Computed values

Q: What does r²SCAN give for the (2 0 1̄) facet of ordered Mg₀.₈Zn₀.₂Se (space group No. 4)?
A: The γ_surf is 0.47 J/m2.

Q: What does r²SCAN give for the (100) surface of GdCo2Ni2B (space group Cmmm)?
A: The workfunction is 4.10 eV.

Q: What does r2SCAN, against HSE06's band edges give for B at an interstitial site in Ti₇Zr₅O₂₄ (space group No. 7)?
A: The depth of the defect's deepest level from the nearer band edge is 1.09 eV.

Task: estimate the HSE06 result for Li2Zr4O9 (space group P-3c1).
Answer: computed minimum direct energy gap 6.26 eV, computed band gap with SOC 6.20 eV, calculated density 4.77 g/cm^3 and E_hull (compound itself excluded from the hull) 74 meV/atom

Task: estimate the r²SCAN result for the (0 1 0) facet of Sc₂Se₃ (space group No. 70).
Answer: γ_surf 0.47 J/m2

Q: What does r2SCAN+rVV10 give for the (211) surface of Ba4Hf3TiO12 (space group Im-3m)?
A: The γ_surf is 1.65 J/m2.

Task: estimate the r²SCAN result for GaVTiC (space group No. 186).
Answer: calculated density 5.95 g/cm^3, E_hull (compound itself excluded from the hull) -2 meV/atom, cohesive energy 5.66 eV per atom and N(E_F) 0.37 per eV per atom

Q: What does r2SCAN+rVV10 give for the (1 1 1) facet of pyrochlore Mn₂Y₂O₇ (remark: may be polar)?
A: The γ_surf is 1.67 J/m2.

Task: estimate the B3LYP result for Mg₂₆CuSe₂₇ (space group No. 225) (remark: the magnetic order is undecided).
Answer: maximum on-site magnetic moment 0.25 μB and saturation magnetisation μ_0M_s 0.01 T

Task: estimate the r2SCAN+U result for V3Si2O8 (space group Pc).
Answer: calculated density 4.25 g/cm^3 and E_hull (compound itself excluded from the hull) 26 meV/atom

Q: What does RPBE give for the (1 1 2) facet of Au₆Cu₅ (space group No. 71)?
A: The γ_surf is 0.75 J/m2.

Q: What does r²SCAN give for brownmillerite Sr2In2O5 (space group Ima2)?
A: The formation energy from the elements is -2.36 eV per atom.

Q: What does HSE06 give for BiCeSrBaO₆ (space group No. 2)?
A: The computed minimum direct energy gap is 1.71 eV.

Task: estimate the r2SCAN+rVV10 result for ZrPt8 (space group I4/mmm).
Answer: net spin moment 0.00 μB per atom

Q: What does r2SCAN+rVV10 give for InZnAgSe₃ (space group No. 20)?
A: The formation energy from the elements is -0.59 eV per atom.

Task: estimate the r²SCAN result for the (1 0 2̄) facet of RhBaF₅ (space group No. 15).
Answer: γ_surf 0.38 J/m2

Task: estimate the r²SCAN result for Zn₂Pd₂La (space group No. 139).
Answer: atomic volume 19.4 A^3/atom

Q: What does vdW-DF3-opt2 give for tetradymite (Bi2Te2S) (space group R-3m)?
A: The formation energy from the elements is -0.30 eV per atom.

Task: estimate the r²SCAN result for Ir₃Ca₅O₁₂ (space group No. 189).
Answer: formation energy from the elements -2.16 eV per atom

Q: What does r²SCAN give for Al2WO6 (space group P-31m)?
A: The hole polaron level above the VBM is 1.58 eV, the STH binding energy is 0.38 eV and the STH level depth on oxygen is 1.58 eV.

Q: What does r²SCAN give for FeSi₂₆C₂₇ (space group No. 216)?
A: The atomic volume is 10.4 A^3/atom.

Task: estimate the r²SCAN result for the (1 0 1) facet of ZnNi₆Fe₃ (space group No. 11).
Answer: workfunction 4.30 eV

Q: What does B3LYP give for Si₂₈C₃O (space group No. 217) (ISPIN = 1)?
A: The computed E_g is 1.09 eV.

Task: estimate the HSE06, as a correction to r2SCAN+rVV10 result for the (1 0 1) facet of PbLi₂GeS₄ (space group No. 121).
Answer: ionisation energy (IE) of the most stable crystal face calculated with HSE06 5.82 eV and depth of the HSE06 conduction band minimum below the vacuum level 2.77 eV

Task: estimate the r²SCAN result for NiCo₃Si₈ (space group No. 221).
Answer: atomic volume 12.5 A^3/atom

Q: What does r²SCAN give for the (2 2 1) facet of Cu₃AsS₄ (space group No. 215)?
A: The γ_surf is 0.34 J/m2.

Q: What does LDA give for tsumoite (BiTe)?
A: The net spin moment is 0.00 μB per atom.

Q: What does r²SCAN give for In₃Bi₂O₈ (space group No. 12) (remark: the magnetic order is undecided)?
A: The maximum on-site magnetic moment is 0.10 μB, the saturation magnetisation μ_0M_s is 0.04 T and the abs(P(E_F)) is 18 %.

Q: What does HSE06 give for TiAl₂Ca₃Si₃O₁₃F₂ (space group No. 2)?
A: The computed minimum direct energy gap is 4.91 eV.

Task: estimate the r²SCAN result for cubic InSc₃.
Answer: net spin moment 0.47 μB per atom
Measurements on InSc3 (P63/mmc) find a saturation moment per atom of 0.038 μB (approximate).

Q: What does r²SCAN give for an isolated Zr impurity in W₁₅ZrC₁₆ (space group No. 42)?
A: The dopant heat of solution ΔH_sol is 0.72 eV, the E_sol(dopant) at the solubility limit is 2.72 eV, the volume change per dopant atom is 4.9 Å³ and the dopant–vacancy binding energy is 0.79 eV.

Task: estimate the r²SCAN result for Ca2Rh12Ge7 (space group P-6).
Answer: average energy of a set of vacancies 1.33 eV